{"compound": "α-Al2O3", "space_group": "R-3c", "system": "interstitial Fe, charge +1, spin 3/2, about Ci symmetry, nucleus: Al with 6 O at 1.84 to 1.98 Å, 3.69 Å from the atom with the most spin, mean of 2 alike", "method": "PBEsol on HSE06 geometries", "quadrupole coupling eQVzz/h of ²⁷Al [MHz]": -2.57, "net spin on the atom (in its Voronoi cell) [electrons]": 0.002}